| Compound | Space group | Theory | Result |
|---|---|---|---|
| La₂ZnMoO₆ | P1̄ | r²SCAN+U shifted to the HSE06 gap | n_∞ 2.26; clamped-ion dielectric permittivity ε(∞) 5.11; 589 nm refractive index 2.28; birefringence Δn at long wavelengths 0.103; double refraction for 589 nm light 0.107; direct absorption onset at α = 1 μm⁻¹ 1.94 eV |
| CoCuSn₄ | C2/c | DFT-r2SCAN | volume per atom 21 Å^3/atom |
| ZrNiAl₄ | Cmcm | DFT-r2SCAN | ΔE_f -0.5 eV per atom |
| CaMn₂O₄ | P1̄ | r²SCAN+U shifted to the HSE06 gap | direct absorption onset at α = 1 μm⁻¹ 3.64 eV; computed absorption edge offset above E_g 0.12 eV; direct absorption onset at α = 10 μm⁻¹ 4.49 eV; α_dir(589 nm) 0.00 per μm; maximum theoretical PV efficiency for a 0.5-micrometer-thick absorber (direct absorption only) 0.7 % |
| Cu₆Zn | R3̄ | DFT-r2SCAN | 3d orbital population per Cu atom (occupied states) 9.8; occupied Cu 3d band center relative to the Fermi level -3.05 eV; 3d orbital population per Zn atom (occupied states) 10; occupied Zn 3d band center relative to the Fermi level -7.79 eV |
| EuI₂F | P6₃/mmc | r²SCAN+rVV10 | computed band gap E_g 0.0 eV |
| W₃Mo₃Al₂ | R32 | DFT-r2SCAN | ħω_p (intraband, unscreened) 4.31 eV; lowest plasmon excitation energy 22.02 eV; opaque-surface solar absorptance α_sol 40 %; fraction of daylight transmitted by a 10-nm-thick film 14 %; spectral extent of optical hyperbolicity 0.00 eV; mean imaginary dielectric constant ε₂ due to interband transitions at wavelengths of 800 to 2500 nm 44 |
| Ca₃Ni₄Si₄ | Immm | DFT-r2SCAN | real part of the relative permittivity at 633 nm -5.4; imaginary permittivity ε″ at 633 nm 11 |
| Pt2AgZn6 | C2/m | DFT-r2SCAN | orbital-resolved DOS at E_F for Pt 5d (eV⁻¹ per Pt atom) 0.21; orbital-resolved DOS at E_F for Ag 4d (eV⁻¹ per Ag atom) 0.072; orbital-resolved DOS at E_F for Zn 3d (eV⁻¹ per Zn atom) 0.007 |
| C₁₈H₆Br₂N₂O₂ | P2₁/c | r²SCAN+rVV10 | electron m* (∥ a) 1.8 m₀; effective electron mass along c* 12 m₀; conduction-band effective mass along b 20 m₀ |
| V5W(PO4)6 | P1 | r²SCAN+U | mean atoms-in-molecules (AIM) basin volume for V 9.5 Å³; mean atoms-in-molecules (AIM) basin volume for W 9.8 Å³; mean atoms-in-molecules (AIM) basin volume for P 2.8 Å³; mean atoms-in-molecules (AIM) basin volume for O 15.2 Å³ |
| Ba₂Pd₆GaP | R3̄m | DFT-r2SCAN | orbital-resolved DOS at E_F for Ba 5d (eV⁻¹ per Ba atom) 0.069; orbital-resolved DOS at E_F for Pd 4d (eV⁻¹ per Pd atom) 0.12; orbital-resolved DOS at E_F for Ga 4s (eV⁻¹ per Ga atom) 0.001; orbital-resolved DOS at E_F for Ga 4p (eV⁻¹ per Ga atom) 0.059; orbital-resolved DOS at E_F for P 3p (eV⁻¹ per P atom) 0.21 |